First-principles data

Task: estimate the HSE06 hybrid DFT result for a neutral K(i) center in tetragonal K2NiBr5 (I4mm) (32 atoms/cell).
Answer: theoretical largest gap near EF 0.998 eV and total spin magnetic moment of the cell 5 Bohr magnetons

Q: What does GGA-PBEsol give for the (10-10) surface of ZrCoC (P-62m) (20.6 Å film)?
A: The theoretical E_gap is 0.00 eV.

Task: estimate the HSE12 result for the (11-20) surface of Mg2SeTe (R3m) (15.3 Å film).
Answer: electron affinity 3.14 eV

Q: What does DFT-LDA give for Ni2AuSe3 (P-3m1)?
A: The density of states within about 0.4 eV of the Fermi energy is 0.425 states/eV per atom.